We ran r2SCAN+rVV10 on the 119Sn Mössbauer spectrum of Ba3Sn2As4 in C2/c and found that its isomer shift against CaSnO3 or SnO2 (Sn) is 1.87 mm/s, its quadrupole splitting (Sn) is 0.86 mm/s, its field gradient Vzz (Sn) is -9.90 ×10²¹ V/m² and its field gradient's asymmetry (Sn) is 0.52.
When 119Sn Mössbauer spectroscopy of Ca₂Ag₆Sn in C2/m is calculated with r2SCAN, the isomer shift against CaSnO3 or SnO2 (Sn) is 1.71 mm/s, the quadrupole splitting (Sn) is -0.57 mm/s, the field gradient Vzz (Sn) is 6.43 ×10²¹ V/m² and the field gradient's asymmetry (Sn) is 0.67.
When 119Sn Mössbauer spectroscopy of MgAg₄Sn in C2/m is calculated with r2SCAN, the isomer shift against CaSnO3 or SnO2 (Sn) is 2.10 mm/s, the quadrupole splitting (Sn) is -0.35 mm/s, the field gradient Vzz (Sn) is 3.67 ×10²¹ V/m² and the field gradient's asymmetry (Sn) is 0.94.
When the 119Sn Mössbauer spectrum of Hf2SnP in P63/mmc is calculated with r2SCAN, the isomer shift against CaSnO3 or SnO2 (Sn) is 1.92 mm/s, the quadrupole splitting (Sn) is 1.66 mm/s, the field gradient Vzz (Sn) is -20.0 ×10²¹ V/m² and the field gradient's asymmetry (Sn) is 0.00.